Simulation summary

| Crystal | Symmetry | Case | Theory | Remark | Result |
|---|---|---|---|---|---|
| InScN2 | P3m1 | - | GGA-PBE | doubtful | hole eff. mass (directional harmonic avg.) 0.556 mₑ |
| cubic NaMnH₃ (sodium manganese hydride) | Pm3̄m | - | HSE | not the ground state | largest atomic spin magnetic moment 4.194 Bohr magnetons |
| monoclinic SnSi₃CGe₃ | Cm | - | GGA-PBE | doubtful: the gap is so narrow that the bands may be inverted | electron effective mass 0.23 mₑ |
| orthorhombic WVO₄ (tungsten vanadium oxide) | Cmmm | - | revPBE | - | electronic DOS in a window of about ±0.2 eV centered on the Fermi energy 0.423 states/eV per atom; spin polarisation near the Fermi level 75.99 %; largest atomic spin magnetic moment 1.752 Bohr magnetons |
| rhombohedral ordered LiCl₀.₅Br₀.₅ | R3̄m | shear strain of +2.25% between the [11̄00] and [0001] directions | GGA-PBE | - | min. optical phonon freq. at Γ (imag. as negative) 79.94 cm⁻¹; average high-frequency dielectric constant 3.198; n∞ (orientational average) 1.788 |
| trigonal Hf₂GeO₆ | P3̄m1 | - | GGA-PBE | - | calculated energy band gap 2.15 eV |
| rhombohedral ordered InGa₀.₅Al₀.₅S₃ | R3 | - | GGA-PBEsol | - | electron effective mass 0.11 mₑ |
| rutile MoO₂ | - | - | MACE-MPA-0 (machine-learned potential) | - | min. optical phonon freq. at Γ (imag. as negative) 122.2 cm⁻¹ |
| monoclinic HfWO₅ (hafnium tungsten oxide) | Pm | - | MACE-MPA-0 (machine-learned potential) | - | min. optical phonon freq. at Γ (imag. as negative) -99.37 cm⁻¹ |
| Ba3ZrSn2O9 | P4/mmm | +2.4% biaxial strain in the (001) plane | GGA-PBE | - | E_strain 13.88 meV/atom; mean in-plane stress (negative in compression) 6.236 GPa |
| Zn6Bi3As | R-3m | - | GGA-PBEsol | - | electronic DOS in a window of about ±0.2 eV centered on the Fermi energy 0.385 states/eV per atom |
| orthorhombic Al₃PAs₂ | Imm2 | - | WC | doubtful | electron effective mass 0.31 mₑ |
| PbSnAs2 | R3m | - | PET-OMat-S+D3(BJ) (machine-learned potential) | - | ΔEf 0.09 eV atom⁻¹ |
| In4AlSb5 | R3m | - | PET-MAD-S 1.6 (machine-learned potential) | - | min. optical phonon freq. at Γ (imag. as negative) 27.41 cm⁻¹ |
| cubic CaB₆ (calcium boride) | Pm3̄m | +2.4% biaxial (110) strain at constant perpendicular cell length | r2SCAN+rVV10 | - | E_strain 12.77 meV/atom; mean in-plane stress (negative in compression) 7.989 GPa |
| Fe2Co3Ni3 | P-4m2 | -2.4% biaxial strain in the (001) plane | MEAM (force field) | - | V/N 11.0 A^3/atom |
| cubic La₆Ni₆P₁₇ (lanthanum nickel phosphide) | I4̄3m | - | GGA-PBE | - | largest atomic spin magnetic moment 0.000 Bohr magnetons |
| monoclinic Ta₆CN₅ | P2/m | at 3 GPa | GGA-PBEsol | - | longest N bond length in the first coordination shell 2.219 Å; relative change in volume ΔV/V0 -0.830 % |
| orthorhombic Fe₃Pt₄Ni₅ intermetallic | Pmmm | uniaxial [001] strain of +2.4%, laterally clamped | EAM (force field) | - | E_strain 4.872 meV/atom; tension-positive uniaxial stress 5.356 GPa |
| trigonal ordered SnS₀.₅Se₁.₅ | P3m1 | lattice parameters set to W₂SSe₃ values | LDA | - | electronic DOS in a window of about ±0.2 eV centered on the Fermi energy 0.581 states/eV per atom |
| trigonal TaSi₅C₄Ge₂ | P3m1 | - | GGA-PBEsol | - | electronic DOS in a window of about ±0.4 eV centered on the Fermi energy 0.291 states/eV per atom |
| hexagonal NbSbBr | P6̄m2 | +0.5% (0001) biaxial strain | rev-vdW-DF2 | - | length of lattice vector a 3.318 Å; unit-cell edge length c 14.91 Å; D_calc 6.885 g/cm3; average nearest-neighbour interatomic distance 2.791 Å; distance from bromine to the closest atom in its first coordination shell 2.683 Å; longest Br bond length in the first coordination shell 2.683 Å |
| KAgSiF6 | F-43m | - | PET-MAD-S 1.6 (machine-learned potential) | - | polycrystalline longitudinal sound velocity 4.371 km s⁻¹; transverse acoustic velocity vT in polycrystalline form 1.834 km s⁻¹; Debye characteristic temperature from elastic data 248.4 K |
| monoclinic RbAlBr₄ (rubidium aluminum bromide) | P2₁/c | - | GGA-PBEsol | - | ΔEf -1.42 eV atom⁻¹ |